Simulation summary

compound; system; theory; remark; result
amorphous In-Ga-Zn oxide (In:Ga:Zn = 2:1:2); O atom (bonded to 3 In and 1 Zn at 1.96 to 2.36 Å), defect-free, quenched sample 1; HSE06 on r²SCAN geometries; "such values missed their lab check; a learned potential made the glass"; nuclear quadrupole coupling constant C_Q of ¹⁷O 3.34 MHz
gaseous SiH2(nPr); name: dihydrido(propyl)silicon; ωB97M-V//ωB97X-D3(BJ); not checked against measurements; "vertical ionisation energy (VIE) 7.85 eV; adiabatic IE 6.78 eV; vertical electron affinity (VEA) 0.72 eV; vertical detachment energy (VDE) of the anion 1.75 eV"
the gas-phase dissociation ReOCl3⁻ → ReOCl2⁻ + Cl; -; ωB97M-V//ωB97X-D3(BJ); not checked against measurements; dissociation energy D_0 3.85 eV
gaseous TiH3Cl; name: chlorotrihydridotitanium; ωB97M-V//ωB97X-D3(BJ); -; "H 1s character of the vertically ionized orbital 58 %; Ti 3d character of the vertically ionized orbital 35 %; share of the vertical-ionization hole orbital not accounted for by the isolated atoms' occupied shells 4 %; r_rms of the orbital vacated on vertical ionisation 1.6 Å"
gas-phase dissociative electron attachment e⁻ + Co(acac)2 → Co(acac)⁻ + acac; acac: acetylacetonato; r²SCAN-D4//ωB97X-D3(BJ); not checked against measurements; thermodynamic threshold energy at 0 K 3.92 eV
CF2 on clean Ge(100)-p(2×2) with buckled dimers; coverage 0.78 per nm², intact; RPA+rSE@PBEsol//r²SCAN+rVV10; not checked against measurements; adsorbate binding energy Eb (more negative = stronger binding) -1.49 eV
bare (0001) face of ruthenium; full inhibitor layer of (dimethylamino)dimethyl(3,3,3-trifluoropropyl)silane (bound by SiMe2(C2H4CF3)(NMe2) → SiC7H15NF3* + ½ H2), 1.57 nm² cell, 1.9 molecules per nm²; r²SCAN+rVV10; -; "maximum opening diameter after the weakest-bound molecule is lost 5.2 Å; A_vdW/A_surface, with A_vdW the area covered by the molecules' van der Waals spheres 0.92; diameter of the largest opening between the molecules 1.3 Å; mean height of the topmost atoms of the molecules above the surface 6.2 Å"
a-InGaZnO4 (low density, 5.53 g/cc); "O atom (bonded to 2 In and 1 Zn; 2.62 Å from the defect) at an O vacancy (charge +2; the missing O was bonded to 1 In and 2 Ga; nearest metals In at 2.1 Å, Ga at 2.6 Å, Ga at 2.6 Å, In at 3.3 Å and Zn at 3.4 Å)"; r2SCAN meta-GGA; "such values missed their lab check; a learned potential made the glass; the sign means little, as η is near 1"; "nuclear quadrupole coupling constant C_Q of ¹⁷O -4.37 MHz; η (EFG) 0.98"